Simulation summary

| compound | space group | case | method | remark | result | expt. |
|---|---|---|---|---|---|---|
| HfSn2PtSe8 | P3m1 | - | r²SCAN+D3(BJ) | - | calculated largest eigenvalue gap in the neighborhood of the Fermi level 0.315 eV; calculated HOMO-LUMO gap 0.315 eV | - |
| ordered Cd0.75Hg0.25Te | P-4m2 | Te-site Se (next to 2 Cd and 2 Hg), x_Se = 6.25% | r²SCANh | doubtful: differences from other cells or methods may come from unequal k-meshes, smearings or other settings | calculated largest eigenvalue gap in the neighborhood of the Fermi level 1.088 eV; calculated HOMO-LUMO gap 1.088 eV | Cd0.75Hg0.25Te (alloy, F-43m): optical gap = 1.15 eV (film, electrodeposited as x = 0.72, annealed at 300 C with Hg loss, optical absorption) |
| Ga2IrO6 (010) | Pnnm | 10.3 Å thin film | r²SCAN+D3(BJ) | - | work function Φ 6.86 eV | - |
| NbNi2 | I4/mmm | (001) surface, 11.7 Å film | HSE06 | doubtful: it includes the strain energy of another functional's geometry | surface formation energy 2.59 J m-2 | - |
| Ni3RuSi2 | Pmc21 | - | PET-OMat-S (machine-learned potential) | - | B_0 210 GPa | - |
| AlRuMo (110) | I4mm | 4.2 Å thin film | LDA | - | work function Φ 4.88 eV | - |
| SrLiAs | Pnma | - | PET-OMAD-S (machine-learned potential) | - | formation enthalpy -1.05 eV per atom | - |
| VTiO4 | Pmma | - | HSE06 | - | largest single-site spin moment (m_max) 0.874 Bohr magnetons | - |
| PtTiSe3Te | P3m1 | neutral missing Se atom (site 1 of 3), 24-atom supercell, elemental reference states | optB86b-vdW | doubtful: it includes the strain energy of another functional's geometry | defect formation enthalpy ΔH_f 2.59 eV | - |
| Cu8ZrMg3 | P3m1 | Cu-site Zn (site 1 of 4), substitution level 1/24 | r²SCAN+rVV10 | - | density of states N(E) averaged over approximately E_F ± 0.4 eV 0.401 states/eV per atom | - |
| Mg2SrAs2 (10-11) | P-3m1 | 13.5 Å thin film | HSE06 | - | surface formation energy 0.52 J m-2 | - |
| CrNb5 | Cmmm | neutral missing Cr atom, 24-atom supercell | PBEsol | - | density of states N(E) averaged over approximately E_F ± 0.4 eV 1.213 states/eV per atom | - |
| Fe5Ge3 | P63/mcm | - | HSEsol | - | density of states N(E) averaged over approximately E_F ± 0.4 eV 0.377 states/eV per atom; electron spin polarization in an energy window around E_F -31.90 %; largest single-site spin moment (m_max) 3.153 Bohr magnetons | Fe5Ge3 (B8_2, P63/mmc): ordered moment = 1.9 μB (for Fe, 0 K, 2d site) |
| ZnRh2Ta (100) | I4/mmm | 6.1 Å thin film | r2SCAN | - | work function Φ 4.58 eV | - |
| TlLi2I3 | P-4m2 | neutral missing Tl atom, 48-atom supercell, elemental reference states | PBEsol | - | defect formation enthalpy ΔH_f 1.91 eV | - |
| AuNbHf | P4/nmm | - | LDA | - | density of states N(E) averaged over approximately E_F ± 0.2 eV 0.796 states/eV per atom | - |